Simulation summary

Al4GaSc3N8 (Cm), under biaxial strain of +1% in the (010) plane / MS-B86bl / directionally averaged hole effective mass (harmonic mean) 1.238 m₀
NpCs2I6 (Fm-3m) / PBEsol+SOC (remark: doubtful) / effective mass of electrons 5.62 m₀
Ru2MoNb3 (P4/mmm), uniaxial strain ∥ [001]: +0.75% / MS0 / E(ε) − E(0) 0.678 meV per atom / σ (uniaxial, tension positive) 2.268 GPa
Co2BaGe2 (I4/mmm) / RPA@r2SCAN (remark: doubtful: it includes the strain energy of another functional's geometry) / formation energy from the elements -0.34 eV/atom